a-In-Ga-O (cation ratio In:Ga = 1:5), O atom (bonded to 1 In and 2 Ga; 2.44 Å from the defect) at interstitial H (charge +1; as a hydroxyl; nearest metals Ga at 2.4 Å, Ga at 2.6 Å, Ga at 2.9 Å, Ga at 2.9 Å and In at 3.1 Å) | DFT-r2SCAN (remark: such values missed their lab check; a learned potential made the glass; includes a lasting rearrangement of the glass) | electric quadrupole coupling constant C_Q of the O-17 nucleus: 4.55 MHz | electric field gradient asymmetry parameter: 0.42
amorphous In-Ga-Zn-O (In:Ga:Zn = 5:1:3), O atom (bonded to 3 In and 1 Zn; to 4 In and 1 Zn without the defect; 2.68 Å from the defect) at interstitial H (charge -1; as H on metal; nearest metals In at 1.8 Å, In at 2.0 Å, Zn at 2.5 Å, Zn at 2.7 Å and In at 2.9 Å) | LAK on r2SCAN geometries (remark: such values missed their lab check; a learned potential made the glass; usually not the lowest form at this charge) | electric quadrupole coupling constant C_Q of the O-17 nucleus: 3.08 MHz
amorphous In-Ga-Zn oxide (In:Ga:Zn = 2:1:3), O atom (bonded to 1 In and 3 Zn; 2.81 Å from the defect) at an O vacancy holding two H (charge 0; as two H on metals; the missing O was bonded to 3 In and 1 Zn; nearest metals In at 2.0 Å, In at 2.1 Å, Zn at 2.5 Å, In at 2.6 Å and Zn at 3.2 Å) | HSE06 on r2SCAN geometries (remark: such values missed their lab check; a learned potential made the glass) | electric quadrupole coupling constant C_Q of the O-17 nucleus: 2.86 MHz
amorphous In-Zn oxide (In:Zn = 2:1), O atom (bonded to 4 In; 2.77 Å from the defect) at an O vacancy holding one H (charge +1; as H on metal; the missing O was bonded to 3 In and 1 Zn; nearest metals In at 2.1 Å, In at 2.2 Å, In at 2.5 Å, Zn at 2.7 Å and In at 3.6 Å) | HSE06 on r2SCAN geometries (remark: such values missed their lab check; a learned potential made the glass; includes a lasting rearrangement of the glass) | electric quadrupole coupling constant C_Q of the O-17 nucleus: 2.39 MHz
a-In-Ga-O (cation ratio In:Ga = 1:2), O atom (bonded to 1 In and 3 Ga; 2.42 Å from the defect) at an O vacancy (charge +2; the missing O was bonded to 3 In and 1 Ga; nearest metals In at 2.3 Å, In at 2.3 Å, Ga at 2.5 Å, In at 2.9 Å and Ga at 3.6 Å) | HSE06 on r2SCAN geometries (remark: such values missed their lab check; a learned potential made the glass; includes a lasting rearrangement of the glass) | electric quadrupole coupling constant C_Q of the O-17 nucleus: 2.42 MHz
amorphous In-Ga-Zn oxide (In:Ga:Zn = 4:1:1), O atom (bonded to 2 In, 1 Ga and 1 Zn at 1.97 to 2.26 Å), defect-free, quenched sample 7 | LAK on r2SCAN geometries (remark: such values missed their lab check; a learned potential made the glass) | electric quadrupole coupling constant C_Q of the O-17 nucleus: 2.86 MHz
a-Ga-Zn-O (cation ratio Ga:Zn = 1:2), O atom (bonded to 1 Ga and 2 Zn at 1.81 to 1.97 Å), defect-free, melt-quenched sample 4 | LAK on r2SCAN geometries (remark: such values missed their lab check; a learned potential made the glass) | electric quadrupole coupling constant C_Q of the O-17 nucleus: 4.77 MHz
amorphous In-Ga-Zn-O (In:Ga:Zn = 10:1:1), O atom (bonded to 3 In and 1 Zn; 3.10 Å from the defect) at an O vacancy (charge +2; the missing O was bonded to 2 In and 1 Zn; nearest metals Zn at 1.9 Å, In at 2.2 Å, In at 2.3 Å, In at 3.2 Å and In at 3.5 Å) | DFT-r2SCAN (remark: such values missed their lab check; a learned potential made the glass) | electric quadrupole coupling constant C_Q of the O-17 nucleus: 2.74 MHz | electric field gradient asymmetry parameter: 0.15